Simulation summary

| crystal | symmetry | case | method | remark | result |
|---|---|---|---|---|---|
| silicon (100) surface in the 2×1 reconstruction with one chlorine atom bonded to each dimer atom | - | surface Si atom (bonded to Cl and 3 Si; 1.9 Å below the adsorbate-free surface's top heavy atom; one of 2 alike) beside reacted GaEt3 (split into C4H10ClGa (with Cl from the slab, with no bond to the surface) and C2H5 (on Si)), coverage 0.85 per nm² | PBEsol ΔSCF on r2SCAN+rVV10 geometries | its lab check passed, but had no case like this; other products may be lower | Si 2p3/2 XPS binding energy referred to the vacuum level of the surface before adsorption and calibrated to a single measured peak 105.79 eV; ΔEB(Si 2p3/2) relative to the substrate line 0.78 eV |
| Hf₂SnC MAX phase | - | r2SCAN structure | PBEsol + Boltzmann transport with a constant mean free path | the same calculation in r2SCAN missed its lab check | 295 K Hall concentration (unsigned, from the mean Hall coefficient) 4.45 ×10²² cm⁻³; μ_Hall/ℓ (T = 295 K, MFP ℓ in nm) 0.999 cm²/Vs |
| amorphous InGaZnO4 (cooled at 3 K/ps) | - | In atom (bonded to 6 O; 2.81 Å from the defect) at interstitial H (charge +1; as a hydroxyl; nearest metals In at 2.3 Å, Zn at 2.4 Å, Zn at 2.4 Å, Ga at 2.7 Å and In at 2.8 Å) | r²SCAN | such values missed their lab check, which had only other elements; a learned potential made the glass; includes a lasting rearrangement of the glass | ¹¹⁵In quadrupolar coupling constant C_Q -151 MHz; quadrupole asymmetry parameter η 0.75 |
| α-cristobalite SiO₂(101) at a single-silanol coverage of 4.9 groups/nm² | - | etch step (*O)2GeF2 + HCl(g) → (*O)GeClF2 + *OH (HCl breaking the Ge-O back bond; once the site has reacted with 1 HF; Ge in place of the reacting Si atom), 1.63 nm² cell | transition-state theory on HSE06-D3(BJ)//r2SCAN+rVV10 with a CCSD(T) cluster correction | r2SCAN+rVV10 missed its lab check on barriers | log10 of the elementary-step rate per free surface site in s⁻¹ from the gas at p = 1 Torr and T = 25 °C -13.1; log10 of the elementary-step rate per free surface site in s⁻¹ from the gas at p = 1 Torr and T = 250 °C -6.5; log10 of the elementary-step rate per free surface site in s⁻¹ from the gas at p = 1 Torr and T = 600 °C -2.9; base-10 logarithm of the first-order rate constant in s⁻¹ for reaction of the adsorbed reactant at 25 °C -8.6; base-10 logarithm of the first-order rate constant in s⁻¹ for reaction of the adsorbed reactant at 250 °C 0.3; base-10 logarithm of the first-order rate constant in s⁻¹ for reaction of the adsorbed reactant at 600 °C 5.0 |
| C | Fd-3m | Al on C's site, charge -1, no free-carrier scattering, 1e20 defects/cm³, 300 K, relaxation-time approximation | HSE06 (partly with r2SCAN force constants) + T-matrix and Boltzmann transport | the same calculation in r2SCAN missed its lab check on dopants that give free carriers | cut-off frequency below which phonon modes account for 50% of the lattice heat conduction 5.5 THz; phonon MFP Λ at κ_cum/κL = 50% 1900 nm |
| hydroxylated monoclinic ZrO2(-111), with 4.5 bridging OH per nm² | - | reaction O-[C3H9Si]* + Zr(NMe2)4 → O-Zr(NMe2)3* + [C3H9Si]NMe2 (Zr(NMe2)4 = tetrakis(dimethylamido)zirconium) at a full inhibitor layer of (dimethylamino)trimethylsilane (bound by SiMe3(NMe2) + H* → SiC3H9* + C2H7N; 3.0 per nm²), 1.33 nm² cell, gas at 10 Pa | transition-state theory on HSE06-D3(BJ)//r2SCAN+rVV10 | not checked against measurements; a higher saddle may lie on the way; from a constrained structure, not a true saddle; with estimated vibrations | log10 of the net turnover frequency in s⁻¹ at 150 °C, neglecting competing reactions -42.6; log10 of the net turnover frequency in s⁻¹ at 250 °C, neglecting competing reactions -36.0; log10 of the net turnover frequency in s⁻¹ at 350 °C, neglecting competing reactions -31.6 |
| gas-phase dissociative electron attachment e⁻ + Si(OMe)3(OiPr) → Si(OMe)2(OiPr)⁻ + OCH3 | - | - | B2GP-PLYP-D3(BJ)//ωB97X-D3(BJ) | not checked against measurements | thermochemical threshold at 0 K 3.98 eV |
| SiCl₂F₂* ⟶ SiClF₂* + Cl* at the Si-terminated (011) facet of RhSi (MnP structure type, lattice constants b < a < c) | - | - | r2SCAN+rVV10//rev-vdW-DF2 | not checked against measurements | reaction energy at infinite separation of the adsorbed species -1.40 eV |
| cubic zinc-blende GaN with 4.17% of the cations substituted by Zn and 4.17% by Ti | - | stress-free, one quasi-random Ga44Zn2Ti2N48 cell | LDA | not checked against measurements | a-axis lattice parameter 4.464 Å |
| defect complex of N_O and H near the interface of amorphous Al₂O₃ on amorphous InGaZnO₄ | - | 2.7 Å into the amorphous InGaZnO4 from interface 2 | r²SCAN | one site in one model; includes a wider rearrangement of the stack; an unsure charge correction; its depth differs with its charge; not checked against measurements | H dissociation energy to interstitial H 4.7 Å into a-InGaZnO₄, EF at the VBM of a-InGaZnO₄ -0.66 eV; hydrogen binding energy with respect to interstitial H 4.7 Å into amorphous InGaZnO₄ (positive = bound), Fermi level in the middle of the amorphous InGaZnO₄ band gap -0.01 eV |
| GaN (wurtzite), Y content 16.7% of cation sites | - | (0001) film at -3% biaxial strain, one quasi-random Ga40Y8N48 cell | GGA-PBEsol | not checked against measurements | kt2 (electromechanical coupling) 1.2 % |
| gas-phase dissociative ionization e⁻ + ZnCl2(OMe2) → ZnCl(OMe2)⁺ + Cl + 2 e⁻ | - | - | B2GP-PLYP-D3(BJ)//ωB97X-D3(BJ) | not checked against measurements | thermochemical threshold at 0 K 10.84 eV |